DFT results

## Cu<sub>4</sub>Ag<sub>2</sub>PdIn<sub>3</sub>Sn<sub>2</sub> in Pm
r²SCAN results
mean nearest-neighbour (NN) distance of silver for a coordination number of 10: 2.876 angstrom
mean nearest-neighbour (NN) distance of palladium for a coordination number of 10: 2.838 angstrom